Simulation summary

Q: What does r2SCAN+rVV10 give for double perovskite Ba2YBiO6 (Fm-3m)?
A: The formation energy is -2.7 eV per atom.

Task: estimate the r2SCAN meta-GGA result for Ba3 Nb5 O10 (I4mm, #107).
Answer: formation energy -2.8 eV per atom

Task: estimate the r2SCAN meta-GGA result for Ag2 Ge2 Sm1 (I4/mmm, #139).
Answer: formation energy -0.4 eV per atom

Task: estimate the r2SCAN+D4 result for Au1 Cl1 F3 P1 (P21/m, #11).
Answer: formation energy -1.9 eV per atom

Q: What does HSEsol give for AgBiTe2 (P3221)?
A: The formation energy is -0.2 eV per atom.

Q: What does r2SCAN meta-GGA give for cubic CsSrCl3 (Pm-3m) (no spin)?
A: The formation energy is -2.6 eV per atom.

Task: estimate the r2SCAN+U result for KMnI3 (Pnma).
Answer: formation energy -1.2 eV per atom

Task: estimate the r2SCAN meta-GGA result for SrCdGa (P-6m2).
Answer: formation energy -0.4 eV per atom